DFT results

SrO3 (space group Aea2), (100) surface, 14.7 Å film; DFT-r2SCAN; CBM depth below vacuum 1.48 eV
monoclinic Zn2ZrTi2SnO10 (space group Cm, no. 8); SevenNet-0 (machine-learned potential); bulk modulus B_0 147 GPa
orthorhombic TiSnSb (0 1 0) surface (space group Fddd, no. 70), 12.1 Å thin film; DFT (LDA) (remark: doubtful: it includes the strain energy of another functional's geometry); specific surface energy 1.24 J/m^2
Bi3Te2S (space group P-3m1), Ti substituting for Bi (next to 3 Bi), 1 in 18; r²SCAN+D3(BJ)-ATM (remark: doubtful: it includes the strain energy of another functional's geometry); substitution energy 1.19 eV
triclinic Zr12Ni4Si11Ge (space group P1, no. 1); r²SCAN+rVV10; electronic density of states near the Fermi level (within about 0.4 eV) 0.463 states/eV per atom
monoclinic RuOsTe4 (1 1 0) surface (space group P2/m, no. 10), 12.8 Å thin film; DFT-PBEsol; CBM depth below vacuum 4.26 eV
HfZrS2Te2, 2D sheet; DFT-r2SCAN; work function Φ 5.07 eV
tetragonal Y3Ag2In (1 0 1) surface (space group P4/mmm, no. 123), 13.7 Å thin film; DFT-HSE06 (remark: doubtful: it includes the strain energy of another functional's geometry); specific surface energy 1.18 J/m^2
ZrTiI4, neutral I vacancy defect (VI) (site 2 of 4) in a sheet, 36-atom host supercell; DFT-r2SCAN; CBM depth below vacuum 3.72 eV
Mg2Pd8Zn (space group P4/mmm); rev-vdW-DF2 (remark: doubtful: it includes the strain energy of another functional's geometry); formation energy from the elements -0.34 eV atom⁻¹
Ta2Pd (space group Fmmm), (100) surface, 12.7 Å film; optB88-vdW (remark: doubtful: it includes the strain energy of another functional's geometry); specific surface energy 2.68 J/m^2
monoclinic In2Au2Sn (0 1 0) surface (space group P21/m, no. 11), 4.7 Å thin film; BEEF-vdW; electronic density of states near the Fermi level (within about 0.2 eV) 0.696 states/eV per atom
In2AlAs3 (space group P1); DFT-r2SCAN; lattice constant a 4.211 Å; lattice parameter b 8.430 Å; c 9.432 Å
monoclinic Zr5S2Se8 (space group C2/m, no. 12), neutral Se vacancy defect (VSe) (site 4 of 4), 30-atom host supercell; vdW-DF (remark: doubtful: the moment doesn't fit the electron count, so bands are partly filled on this k-mesh); cell spin magnetic moment 0.994 Bohr magnetons; largest local spin magnetic moment μ_spin 0.344 Bohr magnetons
orthorhombic Ba2Ag (0 1 0) surface (space group Pnma, no. 62), 9.5 Å thin film; DFT-r2SCAN; electronic density of states near the Fermi level (within about 0.2 eV) 1.187 states/eV per atom
Be2HgZnSe4 (space group Cm), (010) surface, 9.7 Å film; DFT-HSE06; CBM depth below vacuum 3.55 eV